Calculations on cubic ZrCoNiZn in F-43m, #216 (uniaxially strained by +0.5% along [111]) with PET-OMat-S (machine-learned potential) (remark: without LO-TO splitting) yield a highest zone-center phonon frequency of 222 cm-1.
Calculations on tetragonal YRhNiB2C in I-4m2, #119 with SevenNet-l3i5 (machine-learned potential) (remark: without LO-TO splitting) yield a highest zone-center phonon frequency of 1184 cm-1.
With DFT-r2SCAN, we obtain for tetragonal ordered Mg0.2Hg0.8S0.2Te0.8 in I-4m2, #119 (at a pressure of 6 GPa) (remark: without LO-TO splitting) a highest zone-center phonon frequency of 303 cm-1.
Calculations on MgCrTeO6 in P312 with DFT-PBEsol (remark: without LO-TO splitting) yield a highest zone-center phonon frequency of 660 cm-1.
Calculations on monoclinic CdBiP in C2, #5 with PET-MAD-S 1.6 (machine-learned potential) (remark: without LO-TO splitting) yield a highest zone-center phonon frequency of 404 cm-1.
Calculations on monoclinic CdSbO2F in P2_1/m, #11 ((100) in-plane biaxial strain of +1%) with SevenNet-l3i5+D3(BJ) (machine-learned potential) (remark: without LO-TO splitting) yield a highest zone-center phonon frequency of 631 cm-1.
Calculations on tetragonal Au5Ni in P4/mmm, #123 with DFT-PBEsol (remark: without LO-TO splitting) yield a highest zone-center phonon frequency of 219 cm-1.
Calculations on Mn2N in P63/mmc (+2.4% biaxial strain in the (0001) plane) with MACE-MPA-0 (machine-learned potential) (remark: without LO-TO splitting) yield a highest zone-center phonon frequency of 406 cm-1.
Calculations on tetragonal CdIn2GeAs4 in I-42m, #121 with PET-OMAD-S (machine-learned potential) (remark: without LO-TO splitting) yield a highest zone-center phonon frequency of 248 cm-1.
With DFT-r2SCAN, we obtain for Co2SiGe2 in P-3m1 (remark: without LO-TO splitting) a highest zone-center phonon frequency of 330 cm-1.
With SevenNet-0 (machine-learned potential), we obtain for rhombohedral ordered PbSe0.8Te0.2 in R-3m, #166 ((0001) in-plane biaxial strain of +2%) (remark: without LO-TO splitting) a highest zone-center phonon frequency of 133 cm-1.
Calculations on In6AlAs6Sb in R3m (at 4 GPa) with DFT-PBEsol (remark: without LO-TO splitting) yield a highest zone-center phonon frequency of 366 cm-1.
Calculations on orthorhombic La2CuZn in Pmm2, #25 with PET-OMat-S (machine-learned potential) (remark: without LO-TO splitting) yield a highest zone-center phonon frequency of 134 cm-1.
With PET-OMat-S (machine-learned potential), we obtain for orthorhombic PbGe7 in Pmm2, #25 (remark: without LO-TO splitting) a highest zone-center phonon frequency of 264 cm-1.
Calculations on rhombohedral In5NP2As2 in R3m, #160 ((0001) in-plane biaxial strain of -2.4%, no out-of-plane cell relaxation) with DFT-PBEsol (remark: without LO-TO splitting) yield a highest zone-center phonon frequency of 514 cm-1.
Calculations on orthorhombic Ba3SiO in Imma, #74 with PET-OMAD-S (machine-learned potential) (remark: without LO-TO splitting) yield a highest zone-center phonon frequency of 314 cm-1.
Calculations on rhombohedral TiMoCN in R-3m, #166 with PET-OMAD-S (machine-learned potential) (remark: without LO-TO splitting) yield a highest zone-center phonon frequency of 673 cm-1.
Calculations on cubic perovskite BaSiO3 with optPBE-vdW (remark: without LO-TO splitting) yield a highest zone-center phonon frequency of 494 cm-1.
Calculations on cubic TaNb6Zn in Pm-3, #200 with DFT-HSE06 (remark: without LO-TO splitting) yield a highest zone-center phonon frequency of 265 cm-1.
With DFT-PBEsol, we obtain for cubic CaPdAg4 in F-43m, #216 (remark: without LO-TO splitting) a highest zone-center phonon frequency of 269 cm-1.
With DFT-PBEsol, we obtain for trigonal SrPtTeO6 in P312, #149 ((0001) in-plane biaxial strain of -4.5%, no out-of-plane cell relaxation) (remark: without LO-TO splitting) a highest zone-center phonon frequency of 707 cm-1.
Calculations on Cd3ZnSe2Te2 in Amm2 with Stillinger-Weber (force field) (remark: without LO-TO splitting) yield a highest zone-center phonon frequency of 291 cm-1.
Calculations on Hf3N4 in Fd-3m with DFT-PBEsol (remark: without LO-TO splitting) yield a highest zone-center phonon frequency of 814 cm-1.
Measurements on TiO2 (rutile, P42/mnm) find a highest zone-centre phonon of 826 cm⁻¹ (B2g, highest Raman-active mode). Calculations on TiO2 in P21/c with DFT-HSE06 (remark: without LO-TO splitting) yield a highest zone-center phonon frequency of 1039 cm-1.